DFT results

YMn9Si4 in I4/mcm; DFT-r2SCAN; volume: 14.0 Å³ per atom
Cs₂NaSb in P6₃/mmc; r²SCAN+rVV10; volume: 44.4 Å³ per atom
F₆In₂Sc in P1̄; DFT-r2SCAN; volume: 15.6 Å³ per atom
Al₈CePd₂ in C2/m; DFT-r2SCAN; volume: 17.7 Å³ per atom